First-principles data

* Zn4ZrP2As2 (space group P4/mmm), Te substituting for As (4-fold site), 12.5% Te: DFT (PBE) mean density of states in a window of roughly ±0.4 eV centred on EF 0.179 states/eV per atom
* Mg6SiSnGe(100) surface (space group Imm2, orthorhombic), 6.9 Å thin film: DFT (PBE) surface energy 0.7 J/m²
* Ge5SiC2(11-20) surface (space group P3m1, trigonal), 7.2 Å thin film: DFT (PBE) (remark: doubtful: it includes the strain energy of another functional's geometry) surface energy 0.5 J/m²
* Cs2SnBr3Cl3 (space group Fmm2): DFT (PBEsol) (remark: doubtful) orientationally averaged effective hole mass (harmonic average) 1.049 m_e
* Ga4N3As (space group Cm, monoclinic): DFT (PBEsol) formation energy -0.3 eV atom⁻¹
* LaLuO3 (space group P3m1), (11-20) surface, 7.5 Å film: PBE0@PBE valence band maximum below the vacuum level 5.9 eV
* Cd3F2Cl4 (space group I4/mmm, tetragonal): PBEsol+D3(BJ) formation energy -1.4 eV atom⁻¹
* Ga2SbBi (space group R3m, rhombohedral): PET-OMAD-S (machine-learned potential) formation energy 0.0 eV atom⁻¹
* HfTiO4 (space group Pmn21), (100) surface, 3.9 Å film: PBEsol+U computed Eg^dir 4.499 eV
* AgAl(11-20) surface (space group P-6m2, hexagonal), 8.8 Å thin film: DFT (PBEsol) average distance from each atom to its closest neighbor 2.676 angstrom, film thickness t from the outermost nuclear positions 7.153 angstrom, smallest interatomic separation 2.639 angstrom
* CdHgZnS3(010) surface (space group Cm, monoclinic), 4.1 Å thin film: DFT (PBE) valence band maximum below the vacuum level 5.9 eV
* hafnium silicon selenide (HfSiSe) (space group P4/nmm, tetragonal), (100) facet, 3.6 Å thin film: revTPSS (remark: doubtful: it includes the strain energy of another functional's geometry) surface energy 1.2 J/m²
* LaYO3 (space group P1), neutral H interstitial, 30-atom cell: r2SCAN meta-GGA computed widest DOS gap near the Fermi level EF 3.228 eV, computed E_LUMO − E_HOMO 0.444 eV
* YGa2 (space group P6/mmm, hexagonal), neutral gallium antisite on the yttrium site, 24-atom host supercell, Ga-rich regime: DFT (PBEsol) (remark: doubtful: it includes the strain energy of another functional's geometry) E_form 1.5 eV
* SnGeSi (space group P3m1, trigonal), neutral tin antisite on the silicon site (next to 4 Sn), supercell of 24 atoms: DFT (PBEsol) mean density of states in a window of roughly ±0.4 eV centred on EF 0.070 states/eV per atom
* La2PtAlSi2 (space group Imm2): MACE-MPA-0 (machine-learned potential) lowest Γ-point phonon frequency excluding acoustic modes (imaginary reported as negative) 75.74 1/cm
* Ni3Sn(0001) surface (space group P6_3/mmc, hexagonal), 4.2 Å thin film: DFT (PBEsol) average distance from each atom to its closest neighbor 2.470 angstrom, film thickness t from the outermost nuclear positions 2.574 angstrom, smallest interatomic separation 2.414 angstrom
* GaBP2 (space group R3m, rhombohedral), tin replacing phosphorus (next to 3 B and 1 Ga), +1.6% (0001) biaxial strain ({111} of the parent cubic lattice), 1 out of 14 replaced: DFT (PBE) unit cell dimension a 3.602 angstrom, lattice parameter c 17.91 angstrom, average bond length at the dopant site (4 nearest neighbors) 2.417 angstrom, volumetric strain based on volume per atom 1.526 %
* HfZr (space group P-6m2), (11-20) surface, 6.3 Å film: DFT (PBE) E_vac − EF 2.5 eV
* HfTiS2Se2 (space group Cm, monoclinic), 2D form, 2-layer slab: DFT-LDA (remark: doubtful) mean density of states in a window of roughly ±0.2 eV centred on EF 0.102 states/eV per atom
* Sn3SeS5 (space group R3, rhombohedral), 2D form, 1L: HSE06 hybrid DFT (remark: doubtful) EA 5.1 eV
* Pb2ZrTiO6 (space group P4mm), F substituting for O (next to 1 Zr), 1 in 24: DFT (PBEsol) (remark: doubtful: it includes the strain energy of another functional's geometry) substitution energy E_sub -0.4 eV
* CoNiTi2O6 (space group R3, rhombohedral): r2SCAN meta-GGA (remark: not the ground state; doubtful) orientationally averaged effective hole mass (harmonic average) 7.440 m_e
* FeCoNi2 (space group Pmm2, orthorhombic): DFT (PBE) (remark: without LO-TO splitting) top zone-centre optical mode 277 1/cm